LAK on r²SCAN geometries gives a Ga atom (bonded to 4 O and 1 H; to 4 O without the defect; 1.88 Å from the defect) at interstitial H (charge -1; as H on metal; nearest metals In at 1.8 Å, Ga at 1.9 Å, Ga at 2.5 Å, Ga at 2.8 Å and In at 3.8 Å) in a-InGaZnO4 obtained at a quenching rate of 3 K ps⁻¹ (remark: such values missed their lab check; a learned potential made the glass; usually not the lowest form at this charge; includes a lasting rearrangement of the glass) a nuclear quadrupole coupling constant C_Q of ⁷¹Ga of 4.5 MHz.